compound & system & theory & remark & A$_{iso}$(¹¹⁵In) [MHz] & smallest-magnitude eigenvalue of the In-115 hyperfine matrix [MHz] & principal value of A(¹¹⁵In) with the second-largest magnitude [MHz] & principal ¹¹⁵In hyperfine coupling constant of greatest magnitude [MHz] \\
\hline
amorphous InGaZnO4 of low density (5.53 g/cm³) & In atom (neighbours O at 2.07, 2.10, 2.15, 2.16, 2.23 and 2.53 Å; nearest metal Ga at 2.96 Å; 4.64 Å from the defect) at an O vacancy (charge +1; the missing O was bonded to 2 In and 1 Ga; nearest metals In at 1.9 Å, In at 2.2 Å, Ga at 2.9 Å, Ga at 3.2 Å and Zn at 3.2 Å) & r2SCAN & not checked against measurements; a learned potential made the glass; this method's Ga and In couplings were 30 to 70% too small in two measured radicals; the isotropic part lacks core polarization; this form is never the stable one in HSE06 & 75.2 & 72.4 & 73.2 & 79.9 \\